PET-OMAD-S (machine-learned potential) gives trigonal ordered Cd₀.₂₅Hg₀.₂₅Zn₀.₅Se in P3m1 ([11-20]–[1-100] shear strain: +2.25%) an E_strain of 0.708 meV/atom and a shear stress component of 0.394 GPa.

LAK gives cubic Si in Ia-3 (+1% isotropic strain within the (111) plane) an E_strain of 2.424 meV/atom and a half-trace of the in-plane stress tensor (compression negative) of 2.131 GPa.

vdW-DF gives cubic intermetallic AgSn₂ in Fm-3m (under biaxial strain of +1.6% in the (111) plane, other dimensions fixed) an E_strain of 4.188 meV/atom and a half-trace of the in-plane stress tensor (compression negative) of 1.279 GPa.

DFT-LDA gives trigonal ordered Sc₀.₂₅Ga₀.₅Al₀.₂₅N in P3m1 (under biaxial strain of -4.5% in the (0001) plane, other dimensions fixed) an E_strain of 73.25 meV/atom and a half-trace of the in-plane stress tensor (compression negative) of -24.50 GPa.

GGA-PBEsol gives Be2Sn2PAs3 in C2 (-1.5% biaxial strain in the (001) plane) an E_strain of 4.151 meV/atom and a half-trace of the in-plane stress tensor (compression negative) of -2.113 GPa.

AM05 predicts that monoclinic ordered Ba₀.₂₅Sr₀.₅Ca₀.₂₅Se in P2/m (under uniaxial strain of -1% in the [100] direction) has an E_strain of 0.599 meV/atom and a longitudinal stress in uniaxial tension (+) or compression (−) of -0.582 GPa.

PBEsol+D3(BJ)-ATM+SOC gives hexagonal BaMgOPo in P6₃mc (+3% isotropic strain within the (0001) plane) an E_strain of 12.55 meV/atom and a half-trace of the in-plane stress tensor (compression negative) of 2.434 GPa.

r²SCAN predicts that rutile GeO₂ in P4₂/mnm (under uniaxial strain of +1% in the [001] direction) has an E_strain of 1.232 meV/atom and a longitudinal stress in uniaxial tension (+) or compression (−) of 4.443 GPa.

rVV10 predicts that beta-GaS (under uniaxial strain of +2% in the [11-20] direction) has an E_strain of 2.546 meV/atom and a longitudinal stress in uniaxial tension (+) or compression (−) of 1.819 GPa.

r²SCAN predicts that Pb2Sn2Se2TeS in Cm (+0.8% uniaxial strain along [010]) has an E_strain of 0.313 meV/atom and a longitudinal stress in uniaxial tension (+) or compression (−) of 0.422 GPa.

r²SCAN+D3(BJ) predicts that rhombohedral ordered In₀.₂₅Ga₀.₇₅Te₀.₅Se₀.₅ in R3m (+1% isotropic strain within the (0001) plane) has an E_strain of 1.656 meV/atom and a half-trace of the in-plane stress tensor (compression negative) of 0.910 GPa.

GGA-PBEsol gives orthorhombic K₃Na₆As₂P in Immm (-1.5% isotropic strain within the (010) plane) an E_strain of 1.442 meV/atom and a half-trace of the in-plane stress tensor (compression negative) of -0.653 GPa.

SevenNet-0 (machine-learned potential) predicts that Zr2CO in R-3m (+1% uniaxial strain along [0001], other dimensions held) has an E_strain of 1.064 meV/atom and a longitudinal stress in uniaxial tension (+) or compression (−) of 2.699 GPa.

r²SCAN gives trigonal beryllium zinc telluride (BeZnTe₂) in P3m1 (-2.25% isotropic strain within the (0001) plane) an E_strain of 10.77 meV/atom and a half-trace of the in-plane stress tensor (compression negative) of -3.031 GPa.

PET-MAD-S 1.6 (machine-learned potential) predicts that rhombohedral CdGaSbS in R3m (-0.8% isotropic strain within the (11-20) plane) has an E_strain of 1.040 meV/atom and a half-trace of the in-plane stress tensor (compression negative) of -0.791 GPa.

GGA-PBEsol predicts that tetragonal Cs₂TiBr₅I in I4mm (-1% isotropic strain within the (110) plane) has an E_strain of 0.381 meV/atom and a half-trace of the in-plane stress tensor (compression negative) of -0.182 GPa.

GGA-PBEsol predicts that zinc-blende MgTe ([001]–[110] shear strain: +4.5%) has an E_strain of 3.465 meV/atom and a shear stress component of 0.740 GPa.

vdW-DF2 predicts that tetragonal ordered Mg₀.₂₅Zn₀.₇₅O in P-4m2 (+3% isotropic strain within the (001) plane) has an E_strain of 7.056 meV/atom and a half-trace of the in-plane stress tensor (compression negative) of 2.930 GPa.

PET-OMat-S (machine-learned potential) predicts that CoPt3 in Pm-3m (+1.5% biaxial strain in the (001) plane) has an E_strain of 4.924 meV/atom and a half-trace of the in-plane stress tensor (compression negative) of 3.479 GPa.

PET-OMat-S (machine-learned potential) predicts that MgCd3SeTe3 in R3m (+2.4% shear strain between [11-20] and [0001]) has an E_strain of 0.725 meV/atom and a shear stress component of 0.286 GPa.

GGA-PBEsol predicts that ScInAl2N4 in C2/m (+2% biaxial strain in the (001) plane) has an E_strain of 9.958 meV/atom and a half-trace of the in-plane stress tensor (compression negative) of 7.821 GPa.

r²SCAN+SOC predicts that tetragonal silver tin antimonide (Ag₄SnSb) in P4/mmm (+1.5% isotropic strain within the (110) plane) (remark: doubtful) has an E_strain of 2.318 meV/atom.

r²SCAN gives 2H-SiC in P63mc (-4.5% uniaxial strain along [0001], other dimensions held) an E_strain of 40.02 meV/atom and a longitudinal stress in uniaxial tension (+) or compression (−) of -28.13 GPa.

PET-OMat-S (machine-learned potential) gives MAX-phase Mo₂GaC (under uniaxial strain of -2% in the [1-100] direction) an E_strain of 3.632 meV/atom and a longitudinal stress in uniaxial tension (+) or compression (−) of -4.410 GPa.

mBEEF predicts that thortveitite-type Sc₂Si₂O₇ (under biaxial strain of +3% in the (100) plane, other dimensions fixed) has an E_strain of 21.97 meV/atom and a half-trace of the in-plane stress tensor (compression negative) of 10.30 GPa.

SevenNet-0 (machine-learned potential) gives α-Ga₂O₃ (-2.4% isotropic strain within the (10-10) plane) an E_strain of 11.82 meV/atom and a half-trace of the in-plane stress tensor (compression negative) of -7.985 GPa.

PBEsol+D3(BJ) predicts that monoclinic ordered MgS₀.₂₅Te₀.₇₅ in Cm (+2% isotropic strain within the (001) plane) has an E_strain of 2.942 meV/atom and a half-trace of the in-plane stress tensor (compression negative) of 0.804 GPa.

r²SCAN predicts that cubic antiperovskite Ca₃GeO in Pm-3m (under uniaxial strain of -0.75% in the [001] direction) has an E_strain of 0.493 meV/atom and a longitudinal stress in uniaxial tension (+) or compression (−) of -1.023 GPa.

PET-OMat-S+D3(BJ) (machine-learned potential) gives rhombohedral lithium copper hafnium bromide (LiCuHfBr₆) in R3 ([1-100]–[0001] shear strain: +2.25%) an E_strain of 0.254 meV/atom and a shear stress component of 0.138 GPa.

r²SCAN+D3(BJ) predicts that monoclinic PtCl₃I in C2/m (-1.2% isotropic strain within the (001) plane) has an E_strain of 1.149 meV/atom and a half-trace of the in-plane stress tensor (compression negative) of -0.624 GPa.

mBEEF gives tetragonal cadmium tin arsenide (CdSnAs₂) in P-4m2 (-1.2% isotropic strain within the (001) plane) an E_strain of 1.690 meV/atom and a half-trace of the in-plane stress tensor (compression negative) of -0.960 GPa.

MEAM (force field) gives B2 TiCo in Pm-3m (+1% biaxial strain in the (110) plane) an E_strain of 2.803 meV/atom and a half-trace of the in-plane stress tensor (compression negative) of 3.525 GPa.